Calculated properties

Crystal, Space group, Method, Result
Li3Cu5Ge4, P3m1, "a learned potential, on a structure that the potential relaxed and DFT didn't", "volume by a learned potential, on a structure that it relaxed and DFT didn't 13.69 Å³ per atom; formation energy by a learned potential, on a structure that it relaxed and DFT didn't -0.085 eV per atom; energy above rivals by a learned potential, on a structure that it relaxed and DFT didn't 108 meV per atom"
BaCa2Bi2, P-3m1, DD-r2SCANH with spin-orbit coupling, calculated band gap 1.5 eV